Simulation summary

formula; space group; system; method; remark; substitution energy [eV]
CaSO4 (calcium sulfate); I4_1/a; Ca-site Sr, substituted fraction x = 1/8; r²SCAN; -; -0.13
VIr6Rh; P4/mmm; W substituting for V, 1 in 4; HSE; -; 0.67
Y2PtSi3; P6/mmm; Zn substituting for Si, 1 in 12; r²SCAN; -; 0.75
4H(a)-tantalum diselenide; -; Ta-site Ga (site 3 of 3), substituted fraction x = 1/12; HSE06+D3(BJ); -; 2.88
cubic barium zirconate; -; Zr-site Ir, substituted fraction x = 1/8; LDA; doubtful: it includes the strain energy of another functional's geometry; 8.50
Pd6AuAg; P4/mmm; Pd-site Pt (next to 4 Ag and 8 Pd), substituted fraction x = 1/24; r²SCAN; -; 0.02
Zr2PdNi3In2; P-4m2; Zr-site Y, substituted fraction x = 1/8; GGA-PBEsol; -; 0.00
BiSb3Te3; C2/m; Se substituting for Te (next to 3 Bi and 3 Sb), 1 in 18; HSE06+D3(BJ); doubtful: it includes the strain energy of another functional's geometry; -0.24
Be2Sn2P3As; C2; Sn-site In, substituted fraction x = 1/8; PET-MAD-S 1.6 (machine-learned potential); -; -0.13
In6P3AsSb2; Pm; P-site N (site 2 of 3), substituted fraction x = 1/6; SevenNet-0 (machine-learned potential); -; 1.69
Au8AgZn5; I-4; Zn-site Mg (site 1 of 2), substituted fraction x = 1/10; HSE; -; -0.50
perovskite lanthanum lutetium oxide; -; Lu-site Y, substituted fraction x = 1/8; r²SCAN+rVV10; doubtful: it includes the strain energy of another functional's geometry; 0.14
RbKCuAs; P2_1/m; Rb-site Ca, substituted fraction x = 1/8; PET-OMAD-S (machine-learned potential); doubtful: it relaxed to a cell whose proportions differ from the given one's by over 8%; -0.16
In2Se (indium(I) selenide); P6_3/mmc; In-site Pb, substituted fraction x = 1/16; r²SCAN+SOC; -; 0.45
BiSbOS2; Cmme; S-site N (4-fold site), substituted fraction x = 1/12; r²SCAN+D3(BJ); doubtful; 3.18
LuCuIn; P31m; Lu-site Zr, substituted fraction x = 1/9; LDA; doubtful: it includes the strain energy of another functional's geometry; 0.42
ZrCoSi; Pnma; Si-site Al, substituted fraction x = 1/8; GGA-PBEsol; -; 1.44
Ga3AlAs2Sb2; C2; Ga-site Zn (site 2 of 2), substituted fraction x = 1/12; r²SCAN+rVV10+SOC; doubtful: it includes the strain energy of another functional's geometry; 0.57
ZrNi5As; P4/mmm; Sn substituting for As, 1 in 4; r²SCAN; -; 1.24
CaMg2Cu2; I4/mmm; Cu-site Co, substituted fraction x = 1/10; MACE-MPA-0 (machine-learned potential); -; 0.81
α-SnS; Pnma; Re substituting for Sn, 1 in 16; r²SCAN; -; 3.55
HfZrAg; P4/nmm; Ag-site Au, substituted fraction x = 1/8; r²SCAN+SOC; doubtful: it includes the strain energy of another functional's geometry; -0.78
Y6NiI10; P-1; Ti substituting for Y (site 1 of 3), 1 in 12; GGA-PBEsol; -; 1.89
Pt2NiGa; P4/mmm; Ga-site Al, substituted fraction x = 1/8; MACE-MPA-0 (machine-learned potential); -; -0.96
K2ScRuO6; Fm-3m; Sr substituting for K, 1 in 8; LDA; doubtful; -4.05
BaZnSn2; C2/c; Zn-site Ag, substituted fraction x = 1/8; r²SCAN; -; 0.01
Ta3TiVC5; R3m; Ta-site Hf (site 3 of 3), substituted fraction x = 1/12; BLYP; doubtful: it includes the strain energy of another functional's geometry; -0.80
Ca3Ni2Ga3; P2_1/m; Ca-site Hf (9-fold site), substituted fraction x = 1/12; r²SCAN+SOC; doubtful: it includes the strain energy of another functional's geometry; 0.22
1T-niobium disulfide; P-3m1; Nb-site Ge, substituted fraction x = 1/9; optB88-vdW; doubtful: it includes the strain energy of another functional's geometry; 2.64
CoSn2 (cobalt distannide); I4/mcm; Co-site Fe, substituted fraction x = 1/8; GGA-PBEsol; -; 0.35
Sc2VAlO6; R3; Al-site Ge, substituted fraction x = 1/4; r²SCAN+rVV10; -; 4.60
Zr3Zn3N; Fd-3m; Zn-site Al (12-fold site), substituted fraction x = 1/12; HSE; -; -0.52